r2SCAN meta-GGA predicts that a (001)-oriented surface of CrB-type tantalum monoboride has a surface energy σ of 3.6 J/m2.
r2SCAN+U predicts that LiNiCoF6 in P42nm has an average volume per atom of 11 Å³/atom.